Calculated properties

Si dangling bond (backed by three Si) near the interface of HfO2/SiO2 on Si(001) (model 2), 0.6 Å into the Si from interface 1, the upper (001) face of Si against SiO2, total charge 0, reaction: Si• + H2 → Si-H + H by r²SCAN (remark: one path at one site in one model; the end is hardly a minimum; the products have a lower arrangement; the same calculation in HSE06 missed its lab check) => energy of the final state relative to the neutral dangling bond alone and H2 in the gas 1.11 eV
NiAs-type PtBi by PBEsol (remark: not checked against measurements) => ballistic conductance per area (across the (0001) plane) 0.703 ×10¹⁵ S/m², ballistic conductance per area (across the (10-10) plane) 0.815 ×10¹⁵ S/m², ballistic conductance per area (across the (11-20) plane) 0.831 ×10¹⁵ S/m², ballistic conductance per area (across the (10-11) plane) 0.774 ×10¹⁵ S/m², ballistic conductance per area (mean over all planes) 0.770 ×10¹⁵ S/m²
CuInP2S6-type monolayer of CuInP2Se6 at the transition state of uniform reversal with its dipole opposite to the polar form's, the polar form is taken with its dipole pointing up, in an applied vertical field D/ε0, positive upward, atoms held fixed by PBEsol (remark: not checked against measurements) => energy relative to its polar form at 2 V/nm 77.85 meV per 10-atom cell
methylated a-SiO2 slab modeling SiOCH, bearing 2.8 Si-CH3 groups and 1.4 OH groups per nm², reaction O-H* + Ru(tmm)(CO)3 → O-Ru(CO)3(tmm·H)* (Ru(tmm)(CO)3 = tricarbonyl(trimethylenemethane)ruthenium) at a full inhibitor layer of pivalic acid (bound by tBuCOOH + OH* → C5H9O2* + H2O; 0.7 per nm²), 1.45 nm² cell by rev-vdW-DF2//r2SCAN+rVV10 (remark: not checked against measurements; one patch of a glass that a learned potential made; the slab may have a lower form) => transition-state energy (relative to the separated reactants) 0.95 eV, activation barrier (from the adsorbed state) 1.44 eV, shift of the transition-state energy by the inhibitor (inhibited less uninhibited surface, each at its best site) 0.48 eV, reaction energy (from the separated reactants to the adsorbed products) -0.01 eV
gaseous CuCp(N2), name: (cyclopentadienyl)(dinitrogen)copper by B2GP-PLYP-D3(BJ)//ωB97X-D3(BJ) (remark: not checked against measurements; the ion is at best metastable) => adiabatic electron affinity -0.26 eV, anion vertical detachment energy 0.58 eV
gas-phase reaction Rh(EtCp)(cod) → RhH(cod) + cyclo[C(CHCH3)CHCHCHCH], cod: 1,5-cyclooctadiene by transition-state theory on ωB97M-V//PBE0-D3(BJ) with Lindemann falloff (remark: this method missed its lab check on main-group rates) => log10 of the rate constant in s⁻¹ (300 °C, in 100 Pa of N2) -18.9
a free-standing (111) film of 3 cation layers cut from monoclinic (P21/c) ZrO2, bare by r2SCAN+rVV10 (remark: not checked against measurements) => effective coordination number in cation layer 1 (counted from the surface, mean of both faces) 5.5, effective coordination number in cation layer 2 (counted from the surface, mean of both faces) 6.7
loss of one H atom from adsorbed C2H5 to the surface, forming CH3CH* and H*, on Si-terminated Mo5Si3(110) by rev-vdW-DF2 (remark: the barrier may be too low, as DFT didn't follow the whole path) => C-H distance in the transition state (breaking bond) 1.90 Å, magnitude of the transition state's imaginary frequency (rigid slab) 692 cm-1, net Bader charge on the adsorbate in the transition state -0.68 e, zero-point correction to the forward barrier -0.18 eV